First-principles data

r²SCAN+rVV10 gives a single Bi adatom on Ru(0001), with a full layer of H in fcc hollows a shortest interatomic distance to Ru at the equilibrium adsorption site (lowest in energy) of 2.71 Å, a height h at the preferred adsorption site, above the top atom of the clean surface of 1.26 Å, a Bader charge q in the most favorable site of 0.43 e and an adatom local spin magnetic moment, magnitude, by Hirshfeld analysis at the energetically most favorable site of 0.00 μ_B.